We ran PET-MAD-S 1.6 (machine-learned potential) on tetragonal SrAg2Au2 in I4/mmm, #139 and found that its bulk modulus is 66 GPa.
When monoclinic Sc2B2O4SeS in Cm, #8 is calculated with HSE06+BSE, the binding energy of the lowest direct exciton is 0.585 eV and the energy of the lowest bright exciton is 2.467 eV.